Simulation summary

At the r2SCAN+rVV10 level, non-crystalline carbon-hydrogen (79 at.% C and 21 at.% H, 2.713 g/cm3) (remark: a learned potential made the glass) shows a Young's modulus of elasticity of 488 GPa, an average atomic coordination of 3.58, an average bond length of 1.496 Å, an energy of formation of 0.388 eV atom⁻¹ and a P of 20 GPa.